Relaxed structures from a DFT study of N on O's site next to Si on La's site in La2O3 (P-3m1)

They can include metastable forms and reference structures, such as a clean host or a free molecule. Learned potentials proposed many of the starting structures, and made any amorphous part.

A periodic cell (La47NO71Si, charge +2), relaxed in HSE06:
120
Lattice="0 13.5758 0 11.757 -6.7879 0 0 -6.7879 -12.2783" pbc="T T T"
O 11.697 -4.548 -11.454
O 9.801 -7.934 -11.409
O 0.002 -4.506 -11.414
O 3.928 -4.485 -11.365
O 7.806 -4.547 -11.392
O 9.783 -1.167 -11.398
O 7.88 2.224 -11.422
O 1.952 -1.064 -11.349
O 5.885 -1.065 -11.346
Si 4.118 4.639 -11.257
O 5.61 -8.231 -11.243
O 4.029 3.001 -11.044
La 9.783 -5.678 -10.758
La 7.859 -9.119 -10.683
La 5.867 -5.677 -10.724
La 1.957 -5.619 -10.718
La 7.827 -2.264 -10.739
La 0.006 -2.244 -10.747
La 3.916 -2.204 -10.736
La 9.822 1.099 -10.738
La 5.896 1.253 -10.663
La 11.704 -2.337 -10.628
La 1.934 1.265 -10.645
N 3.079 5.668 -10.264
O 3.811 -6.902 -9.42
O 7.765 -6.882 -9.297
O 9.848 -3.367 -9.285
O 3.92 0.211 -9.306
O 0.028 6.727 -9.346
O 9.793 -10.18 -9.215
O 5.898 -3.453 -9.231
O 1.951 -3.441 -9.247
O -0.001 0.037 -9.207
O 7.852 0.012 -9.181
O 1.509 3.199 -9.153
O 6.272 3.269 -9.036
La 1.984 5.545 -7.846
La 9.783 -7.919 -7.678
La 3.894 -4.47 -7.728
La 7.757 -4.546 -7.697
La 11.699 -4.532 -7.654
La 1.919 -1.081 -7.706
La 5.943 -1.102 -7.712
La 9.811 -1.131 -7.658
La 3.958 2.242 -7.735
La 5.922 5.513 -7.743
La 0.039 9.048 -7.709
La 7.896 2.253 -7.638
O 5.805 -5.75 -7.154
O 11.753 -9.038 -7.058
O 3.914 -2.21 -7.15
O 3.927 4.479 -7.087
O 1.987 7.848 -7.135
O 9.684 -5.673 -7.022
O 7.866 -2.28 -7.045
O 11.741 -2.233 -6.979
O 1.968 1.137 -7.023
O 5.895 1.115 -7.007
O 9.899 1.098 -6.993
O 7.88 4.538 -6.934
O 3.919 -4.494 -5.349
O 7.732 -4.523 -5.25
O 5.903 -1.146 -5.301
O 3.937 2.244 -5.286
O 0.065 9.065 -5.276
O 9.793 -7.896 -5.205
O 11.706 -4.525 -5.185
O 1.951 -1.116 -5.242
O 9.8 -1.117 -5.164
O 1.996 5.61 -5.219
O 5.864 5.604 -5.247
O 7.903 2.256 -5.132
La 3.938 -2.246 -4.686
La 1.994 7.865 -4.658
La 11.733 -9.046 -4.636
La 5.817 -5.726 -4.649
La 9.721 -5.634 -4.574
La 7.844 -2.259 -4.595
La 5.895 1.124 -4.593
La 9.889 1.149 -4.565
La 1.959 1.18 -4.642
La 0.03 4.536 -4.581
La 3.918 4.46 -4.603
La 7.836 4.538 -4.544
O 3.956 -0.058 -3.066
O 2.018 3.285 -3.062
O 7.725 6.844 -3.052
O 0.123 6.89 -3.055
O 9.692 -3.415 -3.03
O 5.688 -3.264 -2.976
O 7.707 -0.079 -2.995
O 0.027 -0.033 -3.027
O 5.823 3.305 -3.024
O 9.966 3.455 -3.009
O 3.925 6.963 -3.05
O 2.075 10.249 -3.019
La 1.924 -1.077 -1.857
La 5.878 -1.13 -1.623
La 3.905 9.156 -1.614
La 7.836 -4.534 -1.528
La 9.755 -1.156 -1.538
La 7.795 2.246 -1.538
La 0.013 2.256 -1.547
La 3.915 2.282 -1.522
La 9.86 5.625 -1.509
La 5.876 5.741 -1.497
La 1.965 5.761 -1.499
La 0.024 9.086 -1.531
O 9.808 -5.679 -0.914
O 9.778 1.125 -0.949
O 0.024 4.548 -0.94
O 7.821 4.527 -0.92
O 3.912 4.572 -0.882
O 7.782 -2.25 -0.845
O 1.958 1.022 -0.813
O 5.866 1.059 -0.798
O 2.07 8.029 -0.767
O 5.768 8.02 -0.785
O 0.177 11.414 -0.748
O 3.718 -2.059 -0.597

A periodic cell (La47NO71Si), relaxed in HSE06:
120
Lattice="0 13.5758 0 11.757 -6.7879 0 0 -6.7879 -12.2783" pbc="T T T"
Si 3.864 4.564 -11.666
O 3.914 -4.477 -11.45
O 5.318 -8.242 -11.363
O 9.763 -7.949 -11.353
O 0.044 -4.557 -11.366
O 7.8 -4.549 -11.374
O 11.722 -4.543 -11.442
O 9.841 -1.164 -11.359
O 1.957 -1.08 -11.376
O 5.882 -1.078 -11.362
O 7.874 2.24 -11.445
O 3.929 2.922 -11.362
N 2.408 5.403 -11.387
La 2.067 -5.787 -10.762
La 0.168 4.498 -10.75
La 7.734 -9.101 -10.702
La 5.783 -5.718 -10.715
La 9.783 -5.669 -10.744
La 0.012 -2.267 -10.726
La 7.838 -2.268 -10.728
La 3.914 -2.233 -10.744
La 9.821 1.111 -10.743
La 1.972 1.246 -10.714
La 5.864 1.256 -10.713
O 3.914 0.269 -9.357
O 7.622 -6.916 -9.338
O 0.137 6.698 -9.28
O 9.776 -10.192 -9.199
O 9.747 -3.455 -9.156
O 5.866 -3.395 -9.221
O 1.965 -3.301 -9.168
O 0.01 0.009 -9.21
O 7.827 0.016 -9.208
O 3.973 -6.383 -9.125
O 1.653 3.156 -9.103
O 6.22 3.212 -9.141
La 1.965 5.653 -7.768
La 9.778 -7.969 -7.684
La 3.927 -4.491 -7.706
La 7.831 -4.506 -7.705
La 11.729 -4.54 -7.688
La 9.828 -1.163 -7.708
La 1.908 -1.117 -7.7
La 5.927 -1.092 -7.704
La 3.888 2.285 -7.744
La 7.855 2.255 -7.687
La 5.865 5.663 -7.734
La 0.026 9.052 -7.718
O 3.93 -2.141 -7.069
O 9.866 1.083 -7.056
O 3.913 4.54 -7.108
O 11.736 -9.054 -7.027
O 5.911 -5.662 -7.003
O 9.722 -5.732 -7.047
O 7.847 -2.252 -7.044
O 1.971 1.114 -6.985
O 5.843 1.129 -7.013
O 0.012 4.547 -7.008
O 7.828 4.55 -6.986
O 1.943 7.911 -7.035
O 7.861 -4.515 -5.259
O 3.904 2.304 -5.273
O 11.749 2.264 -5.268
O 1.972 5.653 -5.273
O 9.784 -7.942 -5.215
O 3.925 -4.489 -5.228
O 11.721 -4.525 -5.203
O 1.932 -1.137 -5.231
O 5.909 -1.124 -5.245
O 9.814 -1.139 -5.237
O 7.861 2.251 -5.213
O 5.859 5.645 -5.244
La 3.922 -2.218 -4.659
La 11.742 -9.069 -4.582
La 5.901 -5.657 -4.628
La 9.782 -5.685 -4.589
La 7.861 -2.273 -4.604
La 1.962 1.147 -4.606
La 9.818 1.119 -4.601
La 5.852 1.159 -4.626
La 0.026 4.535 -4.593
La 3.906 4.537 -4.609
La 7.815 4.518 -4.581
La 1.95 7.918 -4.637
O 5.924 -3.389 -3.089
O 3.949 0.026 -3.138
O 1.976 3.41 -3.061
O 0.044 6.815 -3.053
O 3.911 6.837 -3.06
O 1.936 10.154 -3.085
O 11.742 -6.807 -3.047
O 9.728 -3.372 -2.992
O 7.822 -0.044 -3.028
O 5.863 3.359 -3.043
O 9.833 3.373 -3.026
O 7.795 6.823 -3.046
La 5.922 -1.11 -1.716
La 3.913 9.02 -1.735
La 7.837 -4.517 -1.556
La 1.925 -1.117 -1.647
La 3.927 2.286 -1.567
La 11.755 2.255 -1.562
La 9.768 -1.161 -1.51
La 7.821 2.247 -1.526
La 0.007 2.259 -1.528
La 9.814 5.637 -1.52
La 1.954 5.691 -1.524
La 5.882 5.696 -1.516
O 3.946 -2.27 -1.092
O 9.811 -5.673 -0.89
O 5.87 1.048 -0.862
O 1.963 1.096 -0.921
O 9.779 1.109 -0.889
O 0.003 4.528 -0.877
O 7.828 4.523 -0.882
O 3.923 4.561 -0.896
O 2.043 7.974 -0.853
O 5.794 7.974 -0.855
O 0.038 11.333 -0.895
O 7.752 -2.218 -0.831

A periodic cell (La47NO71Si, charge -2), relaxed in HSE06:
120
Lattice="0 13.5758 0 11.757 -6.7879 0 0 -6.7879 -12.2783" pbc="T T T"
O 4.086 -4.411 -11.507
O 9.689 -1.196 -11.461
O 1.925 -1.066 -11.462
O 5.916 -7.963 -11.433
O 9.86 -7.961 -11.373
O 7.831 -4.569 -11.37
O 11.745 -4.556 -11.413
O 5.844 -1.11 -11.373
O 3.91 2.34 -11.404
O 7.803 2.271 -11.377
O 0.289 -4.966 -11.334
O 1.708 6.149 -11.343
La 5.805 -5.689 -10.754
La 3.847 -2.277 -10.762
La 7.772 -2.305 -10.75
La 7.859 -9.056 -10.736
La 9.809 -5.695 -10.723
La 0.096 -2.351 -10.695
La 11.68 -2.257 -10.729
La 9.761 1.05 -10.719
La 1.971 1.169 -10.744
La 5.828 1.168 -10.723
La 3.887 4.642 -10.689
Si 1.156 -6.11 -10.317
N 11.584 -0.096 -9.359
O 9.935 -10.235 -9.279
O 1.978 3.532 -9.333
O 7.92 -6.835 -9.174
O 5.87 -3.392 -9.181
O 9.833 -3.42 -9.231
O 1.933 -2.902 -9.16
O 0.009 0.022 -9.184
O 7.849 0.016 -9.202
O 3.896 0.121 -9.227
O 5.851 3.397 -9.209
O 4.29 -7.035 -9.147
La 3.89 -4.505 -7.788
La 2.005 5.754 -7.755
La 9.808 -7.914 -7.693
La 7.83 -4.537 -7.696
La 11.755 -4.508 -7.668
La 5.904 -1.153 -7.721
La 1.954 -1.063 -7.668
La 9.853 -1.12 -7.722
La 7.858 2.217 -7.682
La 3.944 2.287 -7.673
La 5.902 5.646 -7.682
La 0.053 9.072 -7.726
O 7.876 -2.285 -7.074
O 11.749 -9.034 -6.979
O 5.862 -5.618 -7.036
O 9.809 -5.648 -7.016
O 3.932 -2.245 -7.049
O 5.886 1.126 -7.034
O 1.968 1.243 -7.031
O 9.839 1.154 -7.021
O 0.065 4.529 -7.046
O 3.906 4.519 -6.993
O 7.888 4.453 -7.049
O 1.99 8.001 -6.961
O 9.744 -7.929 -5.271
O 3.939 -4.49 -5.275
O 5.955 -1.168 -5.336
O 9.821 -1.129 -5.259
O 1.976 5.759 -5.314
O 7.829 -4.521 -5.235
O 1.95 -1.051 -5.167
O 7.858 2.231 -5.242
O 0.01 2.253 -5.191
O 3.934 2.26 -5.187
O 5.91 5.67 -5.217
O 0.005 9.062 -5.186
La 11.734 -9.019 -4.585
La 9.792 -5.678 -4.577
La 5.85 -5.636 -4.608
La 7.883 -2.253 -4.618
La 3.949 -2.215 -4.615
La 5.885 1.076 -4.578
La 9.818 1.117 -4.591
La 7.827 4.485 -4.597
La 0.075 4.556 -4.615
La 3.882 4.565 -4.592
La 2.005 7.974 -4.591
La 1.989 1.194 -4.495
O 4.206 -0.17 -3.199
O 1.946 3.701 -3.231
O 11.498 -6.897 -3.088
O 7.864 -0.057 -3.094
O 3.925 6.855 -3.11
O 5.842 -3.364 -3.019
O 9.817 -3.429 -3.022
O 11.743 -0.062 -3.014
O 5.89 3.365 -3.041
O 9.762 3.393 -3.041
O 7.839 6.792 -3.008
O 1.986 10.264 -3.04
O 2.01 1.165 -1.871
La 11.732 -4.597 -1.573
La 5.885 -1.166 -1.573
La 1.902 -1.11 -1.584
La 9.741 5.635 -1.573
La 1.924 5.683 -1.582
La 5.862 5.689 -1.555
La 7.833 -4.534 -1.54
La 9.842 -1.186 -1.53
La 7.838 2.232 -1.546
La 4.007 2.315 -1.532
La 11.739 2.265 -1.548
La 3.904 9.129 -1.538
O 3.891 4.59 -0.955
O 9.788 -5.652 -0.857
O 7.884 -2.283 -0.887
O 5.907 1.081 -0.928
O 9.8 1.094 -0.897
O 7.758 4.48 -0.897
O 5.848 7.945 -0.888
O 1.964 7.976 -0.93
O 0 11.308 -0.888
O 3.807 -2.158 -0.81
O 0.028 4.377 -0.822

A periodic cell (La47NO71Si, charge +2), relaxed in DD-r2SCAN (22.5% exact exchange):
120
Lattice="0 13.59 0 11.7693 -6.795 0 0 -6.795 -12.2225" pbc="T T T"
O 9.814 -7.95 -11.353
O 11.72 -4.554 -11.398
O 0.004 -4.521 -11.359
O 7.887 2.223 -11.373
O 7.818 -4.559 -11.335
O 3.934 -4.507 -11.306
O 9.807 -1.179 -11.339
O 1.958 -1.075 -11.295
O 5.897 -1.075 -11.292
O 5.611 -8.255 -11.19
Si 4.125 4.633 -11.211
O 4.033 3 -11.007
La 5.878 -5.693 -10.669
La 9.8 -5.689 -10.702
La 1.959 -5.636 -10.666
La 0.01 -2.256 -10.693
La 7.84 -2.274 -10.685
La 3.926 -2.217 -10.678
La 9.83 1.095 -10.684
La 7.869 -9.133 -10.637
La 11.736 -2.342 -10.58
La 5.906 1.243 -10.612
La 1.942 1.252 -10.596
N 3.086 5.655 -10.224
O 3.818 -6.923 -9.376
O 7.782 -6.892 -9.259
O 3.925 0.186 -9.264
O 0.033 6.73 -9.296
O 9.801 -10.204 -9.177
O 5.903 -3.455 -9.196
O 1.955 -3.447 -9.209
O 9.862 -3.386 -9.233
O 0.004 0.032 -9.171
O 7.861 0.014 -9.151
O 1.54 3.195 -9.097
O 6.259 3.264 -8.997
La 1.986 5.543 -7.801
La 9.793 -7.937 -7.652
La 7.776 -4.557 -7.673
La 3.901 -4.488 -7.708
La 1.926 -1.091 -7.682
La 5.944 -1.109 -7.691
La 3.958 2.253 -7.715
La 5.924 5.513 -7.72
La 0.037 9.045 -7.682
La 11.715 -4.546 -7.62
La 9.825 -1.142 -7.631
La 7.903 2.247 -7.606
O 5.815 -5.76 -7.137
O 3.919 -2.224 -7.124
O 1.991 7.853 -7.107
O 9.7 -5.69 -6.994
O 0 -2.262 -7.034
O 7.873 -2.288 -7.024
O 1.976 1.127 -6.994
O 5.896 1.11 -6.984
O 9.905 1.09 -6.966
O 3.934 4.485 -7.047
O 11.753 -2.246 -6.95
O 7.887 4.536 -6.914
O 3.927 -4.509 -5.325
O 5.909 -1.154 -5.275
O 3.941 2.249 -5.258
O 9.807 -7.917 -5.183
O 7.749 -4.536 -5.226
O 11.725 -4.539 -5.155
O 1.956 -1.127 -5.206
O 1.995 5.613 -5.196
O 5.876 5.61 -5.223
O 0.061 9.064 -5.247
O 9.809 -1.129 -5.14
O 7.907 2.252 -5.11
La 3.946 -2.261 -4.668
La 11.747 -9.067 -4.615
La 5.829 -5.734 -4.628
La 7.853 -2.27 -4.574
La 5.897 1.121 -4.574
La 1.969 1.175 -4.619
La 3.926 4.471 -4.571
La 1.997 7.871 -4.632
La 9.74 -5.654 -4.547
La 9.89 1.138 -4.536
La 0.029 4.534 -4.549
La 7.845 4.537 -4.519
O 3.968 -0.056 -3.055
O 9.719 -3.424 -3.016
O 5.71 -3.289 -2.973
O 7.732 -0.075 -2.99
O 0.017 -0.037 -3.02
O 2.018 3.299 -3.038
O 5.837 3.32 -3.007
O 9.963 3.444 -2.995
O 7.75 6.838 -3.038
O 0.111 6.878 -3.036
O 3.932 6.939 -3.041
O 2.075 10.236 -3.014
La 1.93 -1.085 -1.862
La 5.889 -1.136 -1.621
La 3.913 9.159 -1.599
La 7.843 -4.545 -1.533
La 9.775 -1.16 -1.541
La 7.814 2.244 -1.541
La 0.011 2.252 -1.549
La 3.923 2.274 -1.518
La 9.87 5.626 -1.509
La 1.973 5.747 -1.502
La 5.884 5.731 -1.499
La 0.03 9.086 -1.532
O 9.817 -5.691 -0.914
O 7.792 -2.255 -0.851
O 9.797 1.122 -0.946
O 0.026 4.543 -0.936
O 7.836 4.526 -0.917
O 3.921 4.562 -0.877
O 1.963 1.011 -0.819
O 5.878 1.051 -0.8
O 2.076 8.025 -0.771
O 5.776 8.018 -0.79
O 0.189 11.419 -0.752
O 3.73 -2.067 -0.601

A periodic cell (La47NO71Si), relaxed in DD-r2SCAN (22.5% exact exchange):
120
Lattice="0 13.59 0 11.7693 -6.795 0 0 -6.795 -12.2225" pbc="T T T"
Si 3.874 4.564 -11.602
O 3.924 -4.491 -11.397
O 11.745 -4.548 -11.392
O 7.877 2.246 -11.394
O 5.325 -8.26 -11.303
O 9.775 -7.958 -11.303
O 0.045 -4.561 -11.316
O 7.81 -4.555 -11.321
O 9.852 -1.164 -11.309
O 1.962 -1.083 -11.321
O 5.891 -1.082 -11.309
O 3.94 2.926 -11.301
N 2.423 5.401 -11.322
La 7.747 -9.109 -10.655
La 2.067 -5.787 -10.708
La 5.795 -5.728 -10.668
La 9.799 -5.673 -10.69
La 0.012 -2.271 -10.677
La 7.851 -2.271 -10.679
La 3.921 -2.242 -10.687
La 9.83 1.114 -10.69
La 1.979 1.246 -10.667
La 5.873 1.253 -10.665
La 0.163 4.502 -10.698
O 7.657 -6.91 -9.292
O 3.922 0.238 -9.305
O 9.779 -10.204 -9.173
O 5.871 -3.411 -9.188
O 0.016 0.018 -9.179
O 7.834 0.027 -9.179
O 0.123 6.717 -9.241
O 3.983 -6.417 -9.071
O 9.78 -3.452 -9.135
O 1.978 -3.332 -9.144
O 1.677 3.167 -9.054
O 6.207 3.225 -9.087
La 1.982 5.649 -7.753
La 9.788 -7.973 -7.665
La 3.934 -4.503 -7.674
La 7.839 -4.519 -7.684
La 11.747 -4.544 -7.657
La 9.846 -1.162 -7.689
La 1.92 -1.114 -7.679
La 5.929 -1.094 -7.684
La 3.899 2.293 -7.721
La 7.866 2.258 -7.657
La 5.867 5.66 -7.714
La 0.031 9.055 -7.697
O 3.921 4.541 -7.068
O 11.754 -9.064 -7.017
O 5.923 -5.671 -6.978
O 9.738 -5.734 -7.025
O 7.857 -2.257 -7.033
O 3.936 -2.152 -7.046
O 1.978 1.113 -6.96
O 5.854 1.126 -6.988
O 9.877 1.086 -7.032
O 0.016 4.553 -6.988
O 7.842 4.555 -6.964
O 1.946 7.913 -7.011
O 9.801 -7.949 -5.197
O 3.93 -4.501 -5.198
O 7.871 -4.52 -5.237
O 11.739 -4.53 -5.18
O 1.939 -1.14 -5.212
O 5.916 -1.128 -5.22
O 9.826 -1.141 -5.22
O 3.914 2.302 -5.243
O 7.871 2.254 -5.189
O 11.766 2.266 -5.244
O 5.87 5.648 -5.221
O 1.977 5.655 -5.249
La 11.758 -9.077 -4.568
La 5.912 -5.67 -4.606
La 9.797 -5.689 -4.567
La 7.873 -2.275 -4.591
La 3.927 -2.226 -4.635
La 1.967 1.146 -4.583
La 9.829 1.119 -4.578
La 5.864 1.157 -4.604
La 0.027 4.54 -4.573
La 3.914 4.54 -4.582
La 7.829 4.525 -4.559
La 1.953 7.918 -4.617
O 5.927 -3.393 -3.076
O 3.95 0.015 -3.118
O 3.92 6.828 -3.05
O 1.947 10.172 -3.072
O 11.757 -6.812 -3.041
O 9.747 -3.377 -2.991
O 7.839 -0.038 -3.027
O 1.978 3.41 -3.044
O 5.875 3.365 -3.027
O 9.842 3.379 -3.019
O 0.041 6.817 -3.045
O 7.81 6.825 -3.039
La 5.926 -1.117 -1.716
La 3.922 9.031 -1.735
La 7.846 -4.522 -1.56
La 1.935 -1.123 -1.644
La 3.932 2.282 -1.567
La 0.003 9.054 -1.565
La 9.784 -1.158 -1.516
La 7.834 2.249 -1.53
La 0.009 2.261 -1.534
La 9.825 5.644 -1.525
La 1.962 5.691 -1.526
La 5.889 5.694 -1.519
O 3.955 -2.277 -1.077
O 9.82 -5.676 -0.897
O 5.881 1.043 -0.866
O 1.966 1.094 -0.921
O 9.796 1.113 -0.894
O 0.005 4.532 -0.881
O 7.84 4.526 -0.886
O 3.929 4.558 -0.896
O 2.051 7.981 -0.859
O 5.802 7.98 -0.86
O 0.04 11.345 -0.898
O 7.765 -2.221 -0.838

A periodic cell (La47NO71Si, charge -2), relaxed in DD-r2SCAN (22.5% exact exchange):
120
Lattice="0 13.59 0 11.7693 -6.795 0 0 -6.795 -12.2225" pbc="T T T"
O 5.909 -7.98 -11.378
O 11.75 -4.569 -11.357
O 4.077 -4.43 -11.441
O 9.696 -1.201 -11.412
O 1.921 -1.08 -11.404
O 9.861 -7.976 -11.315
O 0.291 -4.983 -11.28
O 7.835 -4.579 -11.319
O 5.845 -1.118 -11.322
O 3.906 2.332 -11.341
O 7.803 2.265 -11.324
O 1.707 6.152 -11.286
La 7.856 -9.073 -10.679
La 5.81 -5.701 -10.697
La 9.811 -5.708 -10.671
La 3.85 -2.288 -10.705
La 7.777 -2.313 -10.697
La 11.685 -2.268 -10.679
La 9.764 1.048 -10.671
La 1.962 1.157 -10.687
La 5.83 1.159 -10.67
La 0.087 -2.36 -10.643
La 3.882 4.641 -10.639
Si 1.152 -6.125 -10.274
N 11.597 -0.099 -9.319
O 1.966 3.517 -9.281
O 9.924 -10.254 -9.239
O 5.874 -3.403 -9.152
O 9.831 -3.422 -9.195
O 0.007 0.002 -9.151
O 7.851 0.005 -9.169
O 3.894 0.092 -9.182
O 5.853 3.4 -9.168
O 4.275 -7.04 -9.095
O 7.905 -6.845 -9.141
O 1.928 -2.935 -9.106
La 3.867 -4.534 -7.779
La 9.814 -7.933 -7.665
La 7.825 -4.548 -7.671
La 5.895 -1.164 -7.694
La 9.851 -1.129 -7.69
La 7.86 2.216 -7.655
La 1.998 5.752 -7.721
La 0.052 9.069 -7.696
La 11.764 -4.517 -7.641
La 1.952 -1.076 -7.633
La 3.938 2.283 -7.645
La 5.901 5.646 -7.647
O 11.75 -9.052 -6.953
O 9.811 -5.662 -6.999
O 5.857 -5.63 -7.012
O 3.93 -2.266 -7.025
O 7.872 -2.293 -7.046
O 5.884 1.121 -7.012
O 9.839 1.148 -6.994
O 1.962 1.233 -7.003
O 0.053 4.525 -7.016
O 3.903 4.514 -6.963
O 7.891 4.453 -7.019
O 1.98 7.993 -6.918
O 5.946 -1.174 -5.305
O 1.97 5.746 -5.275
O 9.749 -7.943 -5.243
O 3.931 -4.509 -5.245
O 7.83 -4.534 -5.214
O 9.821 -1.137 -5.232
O 0.001 2.246 -5.17
O 7.856 2.227 -5.214
O 3.929 2.253 -5.163
O 11.765 2.267 -5.161
O 5.906 5.668 -5.187
O 1.946 -1.067 -5.143
La 11.739 -9.04 -4.56
La 9.794 -5.689 -4.558
La 5.847 -5.647 -4.586
La 7.88 -2.265 -4.592
La 3.943 -2.236 -4.595
La 5.882 1.073 -4.555
La 9.819 1.113 -4.566
La 0.059 4.548 -4.589
La 7.828 4.485 -4.569
La 3.882 4.556 -4.562
La 1.994 7.97 -4.555
La 1.982 1.182 -4.467
O 4.177 -0.168 -3.174
O 1.936 3.668 -3.2
O 11.524 -6.902 -3.077
O 7.861 -0.061 -3.076
O 3.92 6.847 -3.083
O 5.846 -3.378 -3.015
O 9.817 -3.43 -3.023
O 11.748 -0.064 -3.003
O 5.887 3.365 -3.036
O 9.771 3.39 -3.032
O 7.842 6.795 -3.002
O 1.978 10.255 -3.031
O 2.003 1.156 -1.837
La 11.747 -4.606 -1.573
La 5.882 -1.173 -1.569
La 1.902 -1.115 -1.585
La 11.746 2.259 -1.55
La 9.747 5.635 -1.572
La 1.922 5.678 -1.577
La 5.859 5.686 -1.557
La 7.833 -4.545 -1.542
La 9.841 -1.193 -1.529
La 7.839 2.226 -1.547
La 3.996 2.303 -1.526
La 3.9 9.124 -1.534
O 3.889 4.583 -0.952
O 9.793 -5.661 -0.863
O 7.882 -2.292 -0.888
O 5.906 1.075 -0.927
O 9.803 1.089 -0.898
O 7.763 4.479 -0.904
O 11.764 4.517 -0.89
O 5.848 7.946 -0.889
O 1.959 7.973 -0.926
O 3.806 -2.175 -0.81
O 0.017 4.379 -0.821

A periodic cell (La47NO71Si, charge +2), relaxed in r2SCAN:
120
Lattice="0 13.632 0 11.8057 -6.816 0 0 -6.816 -12.2535" pbc="T T T"
O 9.846 -7.974 -11.384
O 7.843 -4.572 -11.365
O 11.757 -4.568 -11.429
O 0.004 -4.535 -11.39
O 9.838 -1.182 -11.371
O 7.909 2.23 -11.401
O 3.946 -4.52 -11.335
O 1.964 -1.077 -11.324
O 5.916 -1.079 -11.32
O 5.631 -8.279 -11.209
Si 4.139 4.645 -11.232
O 4.043 3.003 -11.023
La 7.896 -9.16 -10.663
La 1.963 -5.654 -10.692
La 5.897 -5.709 -10.695
La 9.831 -5.705 -10.728
La 0.01 -2.263 -10.72
La 7.866 -2.281 -10.712
La 3.938 -2.223 -10.703
La 9.86 1.099 -10.71
La 11.773 -2.347 -10.607
La 5.923 1.245 -10.639
La 1.949 1.257 -10.623
N 3.089 5.666 -10.238
O 3.834 -6.934 -9.387
O 7.811 -6.912 -9.283
O 9.896 -3.395 -9.261
O 3.939 0.184 -9.288
O 0.031 6.753 -9.319
O 9.831 -10.235 -9.202
O 1.959 -3.46 -9.233
O 5.924 -3.468 -9.219
O 0.002 0.034 -9.193
O 7.888 0.014 -9.174
O 1.541 3.206 -9.125
O 6.279 3.275 -9.016
La 1.992 5.562 -7.818
La 9.823 -7.959 -7.674
La 7.798 -4.571 -7.694
La 3.912 -4.506 -7.73
La 1.932 -1.094 -7.705
La 5.963 -1.114 -7.713
La 9.855 -1.144 -7.652
La 3.973 2.259 -7.738
La 5.941 5.529 -7.744
La 0.037 9.075 -7.702
La 11.751 -4.559 -7.641
La 7.928 2.255 -7.628
O 5.834 -5.78 -7.154
O 0 -2.267 -7.053
O 3.931 -2.233 -7.145
O 3.945 4.496 -7.065
O 1.994 7.878 -7.12
O 9.73 -5.705 -7.01
O 7.899 -2.296 -7.043
O 11.788 -2.252 -6.965
O 1.983 1.131 -7.014
O 5.915 1.112 -7.003
O 9.936 1.095 -6.981
O 7.913 4.551 -6.932
O 3.94 -4.524 -5.34
O 5.928 -1.159 -5.29
O 3.955 2.254 -5.272
O 0.062 9.094 -5.259
O 9.837 -7.939 -5.196
O 11.761 -4.553 -5.167
O 7.77 -4.549 -5.239
O 1.963 -1.13 -5.222
O 9.839 -1.131 -5.152
O 2.001 5.63 -5.207
O 5.893 5.625 -5.238
O 7.932 2.26 -5.122
La 3.958 -2.269 -4.68
La 11.782 -9.093 -4.626
La 5.847 -5.754 -4.638
La 9.768 -5.669 -4.557
La 7.878 -2.277 -4.584
La 5.916 1.123 -4.585
La 1.975 1.18 -4.63
La 0.028 4.549 -4.558
La 3.938 4.483 -4.58
La 2.003 7.896 -4.641
La 9.921 1.143 -4.545
La 7.869 4.552 -4.53
O 3.983 -0.058 -3.062
O 3.945 6.96 -3.05
O 9.746 -3.435 -3.026
O 5.726 -3.298 -2.977
O 7.754 -0.076 -2.997
O 0.016 -0.037 -3.026
O 2.027 3.307 -3.047
O 5.853 3.328 -3.014
O 9.995 3.457 -3.004
O 0.113 6.9 -3.046
O 7.771 6.86 -3.047
O 2.085 10.267 -3.021
La 1.937 -1.089 -1.868
La 5.905 -1.14 -1.626
La 0.011 2.258 -1.556
La 3.925 9.187 -1.607
La 7.866 -4.559 -1.539
La 9.805 -1.164 -1.548
La 3.936 2.281 -1.523
La 7.838 2.251 -1.548
La 9.902 5.644 -1.517
La 5.902 5.748 -1.505
La 1.979 5.765 -1.508
La 0.031 9.115 -1.539
O 9.827 1.126 -0.951
O 9.846 -5.708 -0.918
O 7.816 -2.262 -0.853
O 7.86 4.539 -0.921
O 0.026 4.556 -0.942
O 3.933 4.577 -0.879
O 1.969 1.013 -0.82
O 5.896 1.053 -0.801
O 2.083 8.05 -0.775
O 5.793 8.042 -0.792
O 0.189 11.454 -0.757
O 3.738 -2.074 -0.599
